Relaxed structures from a DFT study of an O vacancy near the interface of orthorhombic Hf0.5Zr0.5O2(100) on amorphous Al2O3

They can include metastable forms and reference structures, such as a clean host or a free molecule. Learned potentials proposed many of the starting structures, and made any amorphous part.

A reaction's end (Al54HHf25O180Zr25, charge +1), relaxed in HSE06:
285
Lattice="11.3069 0 0 0.0483 11.343 0 0 0 24.4208" pbc="T T T"
O 7.11 3.956 0.047
O 6.208 1.591 0.093
O 3.614 8.171 0.113
O 7.525 8.681 0.112
O 4.482 10.776 0.094
O 1.381 3.392 0.17
O 4.702 4.489 0.231
O 8.624 6.106 0.169
O 10.07 10.075 0.385
O 8.992 2.186 0.5
O 11.133 6.461 0.519
O 1.807 10.987 0.521
Zr 6.414 11.098 0.934
Zr 4.141 6.377 1.048
Zr 1.907 1.635 1.128
Zr 8.866 4.246 1.141
Zr 11.097 8.319 1.223
Hf 1.069 5.063 1.411
Hf 9.866 0.614 1.545
Hf 5.537 3.034 1.458
Hf 7.55 7.21 1.502
Hf 3.244 9.726 1.454
O 3.773 1.822 1.808
O 8.154 10.955 1.968
O 10.64 4.053 2.086
O 1.532 8.602 2.073
O 5.922 6.188 2.239
O 9.445 7.921 2.421
O 0.409 1.141 2.49
O 2.789 5.642 2.517
O 5.083 10.209 2.46
O 7.301 3.409 2.561
O 6.05 1.214 2.706
O 3.851 7.998 2.735
O 1.618 3.397 2.786
O 8.361 5.666 2.799
O 10.559 10.28 2.864
O 0.375 6.408 3.105
O 7.1 8.542 3.114
O 2.644 10.944 3.117
O 9.393 1.767 3.217
O 4.878 3.951 3.212
Zr 4.342 0.627 3.711
Zr 8.797 9.651 3.698
Zr 11.139 2.889 3.772
Zr 2.104 7.423 3.777
Zr 6.588 5.12 3.851
Hf 7.554 1.834 4.07
Hf 3.067 4.075 4.1
Hf 9.877 6.364 4.072
Hf 5.324 8.638 4.079
Hf 0.797 10.896 4.089
O 3.191 2.017 4.635
O 7.726 11.104 4.638
O 10.01 4.336 4.677
O 5.452 6.604 4.71
O 0.957 8.863 4.659
O 0.152 1.28 5.128
O 2.416 5.815 5.117
O 9.217 8.097 5.094
O 4.692 10.379 5.106
O 6.939 3.528 5.183
O 5.811 1.286 5.378
O 1.315 3.541 5.407
O 8.092 5.831 5.394
O 3.556 8.109 5.377
O 10.373 10.366 5.434
O 8.842 2.023 5.831
O 4.348 4.286 5.841
O 11.128 6.572 5.815
O 6.623 8.846 5.832
O 2.091 11.094 5.83
Zr 1.955 1.785 6.397
Zr 8.743 4.072 6.407
Zr 4.221 6.338 6.384
Zr 11.002 8.626 6.389
Zr 6.511 10.888 6.379
Hf 9.985 0.611 6.715
Hf 5.491 2.857 6.741
Hf 0.953 5.132 6.713
Hf 7.76 7.408 6.724
Hf 3.24 9.692 6.707
O 3.783 1.701 7.316
O 10.575 3.972 7.31
O 6.067 6.287 7.277
O 1.523 8.584 7.301
O 8.311 10.818 7.329
O 0.462 1.108 7.736
O 2.716 5.661 7.702
O 7.257 3.396 7.76
O 9.513 7.957 7.782
O 5.034 10.18 7.768
O 8.44 5.664 7.997
O 3.871 7.94 7.979
O 10.659 10.201 8.023
O 6.136 1.127 8.056
O 1.612 3.382 8.053
O 9.41 1.747 8.493
O 4.903 3.982 8.483
O 0.365 6.282 8.457
O 2.706 10.789 8.503
O 7.166 8.509 8.56
Zr 4.389 0.554 9.049
Zr 11.114 2.853 9.044
Zr 6.624 5.137 9.012
Zr 2.084 7.367 8.999
Zr 8.877 9.717 9.074
Hf 5.303 8.531 9.295
Hf 0.835 10.811 9.289
Hf 7.61 1.819 9.417
Hf 3.101 4 9.354
Hf 9.87 6.385 9.362
O 5.367 6.524 9.815
O 3.228 1.969 9.945
O 0.933 8.809 9.924
O 10.079 4.357 9.997
O 7.713 11.12 10.011
O 2.465 5.728 10.238
O 0.219 1.18 10.309
O 7.04 3.563 10.336
O 9.264 8.123 10.453
O 4.879 10.235 10.486
O 8.068 5.865 10.559
O 3.512 8.059 10.63
O 10.328 10.428 10.628
O 5.737 1.326 10.748
O 1.324 3.476 10.716
H 6.913 8.959 11.096
O 8.898 2.005 11.161
O 4.396 4.257 11.235
O 11.119 6.616 11.175
O 2.195 10.931 11.177
Zr 1.897 1.559 11.526
Zr 8.636 4.127 11.643
Zr 4.107 6.291 11.62
Zr 11.076 8.758 11.658
Zr 6.538 10.904 11.75
Hf 0.807 5.054 11.883
Hf 7.942 7.375 12.005
Hf 3.421 9.521 12.107
Hf 10.037 0.618 12.177
Hf 5.322 2.75 12.237
O 5.934 7.004 12.241
O 10.453 4.129 12.649
O 2.358 5.946 12.711
O 8.459 10.684 12.713
O 3.418 1.99 12.772
O 1.528 8.549 12.783
O 0.403 1.654 12.925
O 7.109 3.382 12.964
O 8.32 5.711 13.104
O 9.71 8.087 13.147
O 5.263 9.766 13.107
O 11.151 10.365 13.103
O 6.112 0.916 13.242
O 3.836 7.701 13.403
O 7.418 8.274 13.823
O 9.437 1.983 13.896
Al 10.977 2.993 13.944
O 1.368 3.897 13.892
Al 5.646 7.857 13.853
O 2.918 10.426 13.9
Al 2.123 7.165 14.047
O 4.419 3.813 14.129
Al 8.696 9.522 14.095
Al 2.888 2.927 14.19
Al 1.231 9.924 14.197
Al 7.931 2.739 14.369
O 0.329 6.389 14.476
O 5.932 6.105 14.717
Al 7.689 5.761 14.764
Al 10.208 7.378 14.766
Al 6.412 0.343 14.878
Al 4.201 9.951 15.065
Al 4.485 5.2 15.184
O 2.767 5.827 15.332
O 1.617 8.438 15.285
O 7.789 10.558 15.274
O 8.105 4.157 15.414
Al 0.976 4.975 15.404
O 10.057 9.08 15.402
O 7.014 1.827 15.508
O 5.284 8.545 15.472
O 2.324 2.139 15.553
O 10.814 3.881 15.582
O 0.803 10.99 15.634
O 8.934 6.624 15.731
O 5.062 11.329 15.818
Al 1.661 0.931 16.518
O 3.238 9.942 16.565
Al 11.033 9.994 16.593
Al 9.382 3.996 16.661
O 4.46 4.917 16.935
Al 6.13 8.161 16.992
Al 2.21 8.637 16.963
Al 8.222 10.313 16.974
Al 7.34 2.002 17.206
O 1.179 5.241 17.219
O 9.089 2.338 17.282
O 7.865 8.637 17.328
O 6.659 6.465 17.391
O 9.822 10.917 17.444
Al 2.933 5.663 17.488
Al 4.34 11.017 17.517
Al 8.563 6.89 17.682
O 7.306 0.306 17.761
O 0.47 1.387 17.76
O 3.1 7.383 17.771
O 0.716 9.173 17.808
O 2.797 0.666 17.856
O 6.447 3.235 17.897
Al 5.947 4.872 17.905
O 5.355 9.427 17.924
O 8.99 5.088 17.985
Al 10.113 1.208 18.22
O 10.336 7.155 18.261
Al 0.223 5.857 18.596
O 5.062 0.302 19.016
Al 1.643 1.089 19.183
O 3.11 5.344 19.301
Al 0.045 8.341 19.31
Al 6.894 0.111 19.477
O 1.221 7.006 19.483
Al 5.001 9.224 19.611
O 5.861 4.953 19.668
O 7.98 6.813 19.715
O 10.185 2.112 19.781
O 1.667 2.843 19.755
O 10.851 4.734 19.77
Al 3.06 7.247 19.766
O 3.223 9.204 19.838
O 4.994 7.485 19.866
O 8.763 0.174 20.033
Al 9.041 5.14 19.956
O 0.527 11.186 19.983
O 9.831 8.905 20.141
Al 3.044 3.882 20.25
O 4.443 2.84 20.33
O 8.116 3.704 20.315
O 6.8 1.638 20.367
Al 0.074 3.201 20.416
Al 6.308 6.467 20.35
O 6.411 10.021 20.362
O 2.76 0.543 20.512
Al 4.439 1.085 20.454
Al 6.268 3.388 20.465
Al 8.589 1.977 20.645
Al 2.055 10.24 20.75
Al 10.244 10.595 20.665
O 0.824 8.94 20.975
Al 8.905 7.701 21.145
O 9.318 5.997 21.563
O 3.036 7.171 21.806
O 2.499 4.295 21.939
O 4.996 0.301 21.973
O 7.74 8.711 22.042
O 0.2 2.76 22.126
O 6.418 6.262 22.085
Al 6.312 10.297 22.113
O 6.218 3.533 22.281
O 8.723 2.068 22.415
O 0.463 6.36 22.449
Al 0.266 8.117 22.413
O 2.781 10.094 22.421
O 10.286 10.562 22.417
Al 2.122 5.904 22.646
O 5.294 8.892 22.563
Al 3.592 8.55 22.804
Al 1.777 2.978 22.918
O 9.862 7.985 22.905
Al 3.632 0.138 23.109
Al 6.59 7.783 23.118
Al 10.056 6.004 23.293
O 2.719 1.599 23.395
Al 7.266 2.502 23.378
Al 10.176 2.471 23.427
Al 6.054 4.986 23.409
Al 8.84 9.578 23.408
O 7.418 10.864 23.399
O 10.036 4.228 23.785
O 0.804 8.939 23.839
Al 0.234 10.677 23.821
O 11.136 1.091 24.234
O 5.921 6.683 24.341
O 2.421 5.824 24.374

A reaction's end (Al54HHf25O180Zr25, charge +1), relaxed in HSE06:
285
Lattice="11.3069 0 0 0.0483 11.343 0 0 0 24.4208" pbc="T T T"
O 7.117 3.96 0.043
O 6.213 1.593 0.091
O 3.619 8.173 0.113
O 7.529 8.683 0.109
O 4.488 10.777 0.093
O 1.386 3.393 0.169
O 4.707 4.492 0.231
O 8.63 6.108 0.166
O 10.077 10.074 0.385
O 8.998 2.188 0.498
O 11.14 6.461 0.516
O 1.815 10.988 0.515
Zr 6.42 11.101 0.932
Zr 4.148 6.38 1.049
Zr 1.916 1.637 1.126
Zr 8.874 4.247 1.139
Zr 11.106 8.317 1.221
Hf 1.078 5.065 1.41
Hf 9.875 0.616 1.542
Hf 5.544 3.037 1.456
Hf 7.558 7.212 1.499
Hf 3.251 9.729 1.455
O 3.782 1.825 1.806
O 8.161 10.96 1.964
O 10.649 4.058 2.084
O 1.539 8.609 2.072
O 5.93 6.193 2.239
O 9.455 7.924 2.417
O 0.419 1.143 2.484
O 2.798 5.644 2.515
O 5.091 10.214 2.459
O 7.311 3.413 2.555
O 6.059 1.218 2.703
O 3.859 8.003 2.736
O 1.63 3.4 2.784
O 8.371 5.669 2.796
O 10.565 10.287 2.867
O 0.387 6.416 3.099
O 7.109 8.55 3.103
O 2.653 10.95 3.114
O 9.405 1.774 3.211
O 4.888 3.954 3.209
Zr 4.352 0.632 3.711
Zr 8.803 9.654 3.693
Zr 11.153 2.887 3.768
Zr 6.598 5.125 3.85
Zr 2.114 7.429 3.779
Hf 7.566 1.84 4.063
Hf 3.079 4.081 4.099
Hf 9.892 6.367 4.067
Hf 5.335 8.646 4.078
Hf 0.808 10.896 4.091
O 3.204 2.024 4.636
O 7.744 11.116 4.632
O 10.033 4.339 4.676
O 5.475 6.616 4.713
O 0.97 8.867 4.661
O 0.168 1.281 5.124
O 2.431 5.822 5.115
O 9.232 8.1 5.087
O 4.705 10.386 5.107
O 6.956 3.531 5.176
O 5.821 1.295 5.373
O 1.328 3.546 5.407
O 8.109 5.827 5.385
O 3.572 8.116 5.381
O 10.389 10.368 5.441
O 8.861 2.026 5.827
O 4.368 4.299 5.834
O 11.145 6.577 5.811
O 6.647 8.86 5.809
O 2.111 11.098 5.829
Zr 1.964 1.787 6.394
Zr 8.769 4.07 6.395
Zr 4.238 6.35 6.388
Zr 11.012 8.633 6.4
Zr 6.533 10.9 6.373
Hf 9.986 0.603 6.728
Hf 5.505 2.867 6.732
Hf 0.973 5.141 6.71
Hf 7.784 7.418 6.698
Hf 3.262 9.7 6.716
O 3.792 1.735 7.322
O 10.591 3.994 7.326
O 6.086 6.292 7.282
O 1.544 8.598 7.305
O 8.318 10.832 7.332
O 0.466 1.112 7.732
O 7.271 3.41 7.748
O 2.737 5.665 7.696
O 9.53 7.945 7.765
O 5.057 10.2 7.772
O 6.152 1.149 8.042
O 8.476 5.655 7.983
O 3.905 7.94 7.995
O 10.659 10.197 8.037
O 1.623 3.382 8.051
O 9.42 1.778 8.491
O 4.925 4.012 8.486
O 0.404 6.298 8.452
O 7.185 8.517 8.486
O 2.716 10.806 8.498
Zr 4.41 0.574 9.046
Zr 11.13 2.852 9.044
Zr 6.676 5.144 8.976
Zr 2.128 7.383 8.986
Zr 8.829 9.699 9.115
Hf 3.123 3.975 9.347
Hf 9.911 6.386 9.343
Hf 5.377 8.599 9.314
Hf 0.838 10.81 9.276
Hf 7.619 1.843 9.417
O 5.473 6.567 9.887
O 0.977 8.814 9.93
O 3.228 1.963 9.954
O 7.722 11.168 9.994
O 10.147 4.382 10.057
O 2.49 5.719 10.221
O 0.231 1.178 10.299
O 7.065 3.598 10.321
O 9.355 8.114 10.428
O 8.096 5.907 10.538
O 4.854 10.273 10.474
O 10.339 10.432 10.646
O 5.747 1.351 10.719
O 1.329 3.466 10.714
O 3.539 8.024 10.656
H 5.927 6.84 11.119
O 8.912 2.025 11.165
O 4.364 4.226 11.246
O 11.13 6.62 11.185
O 2.196 10.921 11.191
Zr 1.895 1.546 11.53
Zr 8.602 4.158 11.649
Zr 3.923 6.207 11.671
Zr 11.125 8.774 11.654
Zr 6.578 10.83 11.701
Hf 0.689 4.991 11.874
Hf 8.049 7.462 11.962
Hf 3.422 9.507 12.092
Hf 10.035 0.618 12.175
Hf 5.309 2.688 12.248
O 5.959 6.868 12.182
O 10.393 4.109 12.711
O 2.228 5.924 12.715
O 8.479 10.692 12.725
O 3.399 1.979 12.796
O 1.554 8.535 12.794
O 0.396 1.661 12.921
O 7.101 3.348 12.958
O 8.305 5.728 13.078
O 9.732 8.105 13.143
O 5.249 9.668 13.091
O 11.185 10.368 13.101
O 6.052 0.856 13.225
O 3.841 7.581 13.393
Al 5.639 7.869 13.825
O 7.414 8.263 13.784
O 9.438 1.945 13.934
O 1.333 3.885 13.912
O 2.935 10.403 13.904
Al 10.962 2.963 13.983
O 4.385 3.842 14.119
Al 2.085 7.147 14.069
Al 8.678 9.53 14.1
Al 2.867 2.936 14.201
Al 1.245 9.929 14.204
Al 7.936 2.73 14.368
O 0.302 6.393 14.52
Al 7.683 5.765 14.735
O 5.928 6.12 14.68
Al 10.192 7.389 14.78
Al 6.387 0.339 14.865
Al 4.194 9.943 15.085
Al 4.474 5.227 15.171
O 2.744 5.826 15.331
O 1.611 8.441 15.291
O 7.756 10.545 15.273
O 8.097 4.16 15.401
Al 0.95 4.964 15.421
O 10.037 9.092 15.402
O 6.997 1.822 15.492
O 5.272 8.532 15.463
O 2.314 2.147 15.569
O 10.797 3.865 15.612
O 0.803 10.993 15.637
O 8.908 6.633 15.724
O 5.051 11.325 15.827
Al 1.648 0.937 16.529
O 3.227 9.94 16.578
Al 11.02 10.004 16.59
Al 9.355 3.99 16.669
O 4.454 4.934 16.922
Al 6.118 8.158 16.988
Al 2.196 8.639 16.973
Al 8.204 10.311 16.97
Al 7.316 1.995 17.195
O 1.173 5.234 17.229
O 9.064 2.333 17.291
O 7.852 8.635 17.327
O 6.645 6.465 17.388
O 9.803 10.92 17.435
Al 2.925 5.663 17.488
Al 4.328 11.019 17.524
Al 8.548 6.89 17.679
O 7.285 0.302 17.754
O 0.45 1.38 17.767
O 3.09 7.383 17.771
O 0.699 9.177 17.808
O 2.786 0.669 17.863
O 6.427 3.233 17.88
Al 5.936 4.873 17.898
O 5.347 9.426 17.922
O 8.969 5.089 17.985
Al 10.09 1.203 18.233
O 10.325 7.153 18.257
Al 0.215 5.859 18.597
O 5.051 0.298 19.023
Al 1.629 1.092 19.188
O 3.107 5.346 19.3
Al 11.341 8.342 19.308
Al 6.886 0.114 19.473
O 1.213 7.01 19.481
Al 4.998 9.227 19.61
O 5.854 4.952 19.663
O 7.972 6.816 19.713
O 10.181 2.124 19.784
O 1.661 2.849 19.753
O 10.84 4.739 19.769
Al 3.054 7.25 19.766
O 3.218 9.208 19.835
O 4.988 7.487 19.865
O 8.769 0.184 20.009
Al 9.031 5.145 19.954
O 0.52 11.188 19.987
O 9.823 8.908 20.138
Al 3.04 3.884 20.248
O 4.438 2.839 20.33
O 8.106 3.709 20.314
Al 6.3 6.466 20.347
O 6.799 1.64 20.364
Al 0.07 3.21 20.418
O 6.413 10.022 20.36
O 2.749 0.548 20.517
Al 4.427 1.085 20.458
Al 6.261 3.389 20.467
Al 8.585 1.986 20.641
Al 10.239 10.596 20.664
Al 2.05 10.241 20.75
O 0.817 8.942 20.972
Al 8.9 7.703 21.144
O 9.313 6 21.561
O 3.032 7.174 21.804
O 2.499 4.296 21.938
O 4.992 0.3 21.971
O 7.739 8.713 22.041
O 0.202 2.763 22.125
O 6.413 6.263 22.082
Al 6.311 10.298 22.111
O 6.214 3.533 22.28
O 8.723 2.07 22.411
O 0.463 6.357 22.445
Al 0.266 8.115 22.41
O 2.78 10.093 22.419
O 10.279 10.564 22.415
Al 2.122 5.905 22.646
O 5.293 8.892 22.56
Al 3.59 8.551 22.805
Al 1.779 2.979 22.917
O 9.862 7.986 22.9
Al 3.631 0.137 23.111
Al 6.59 7.784 23.116
Al 10.057 6.004 23.29
O 2.724 1.602 23.394
Al 7.268 2.505 23.376
Al 10.177 2.47 23.424
Al 6.056 4.988 23.409
Al 8.842 9.579 23.407
O 7.418 10.865 23.396
O 10.038 4.229 23.78
O 0.807 8.939 23.833
Al 0.237 10.676 23.818
O 11.14 1.09 24.228
O 5.928 6.684 24.34
O 2.427 5.827 24.372
